First-principles data

r2SCAN+SOC predicts that Rb2CdSbH(010) surface (space group P21/m, monoclinic) (d_slab = 9.4 Å) has a theoretical energy gap of 1.35 eV.
HSE06+D3(BJ) gives a sheet of ZrSnTe4 (space group Cmc21) (2 layers) a theoretical energy gap of 0.91 eV.
HSE06 predicts that a slab model of the (10-10) surface of Ca3MnGa3Ge2 (roughly 12 angstroms thick, using the ordered phase's crystallographic axes, outermost calcium atoms replaced by yttrium) has a theoretical energy gap of 0.00 eV.
HSE06 predicts that Ti2GaN(10-10) surface (space group P63/mmc, hexagonal) (d_slab = 10.3 Å) has a theoretical energy gap of 0.00 eV.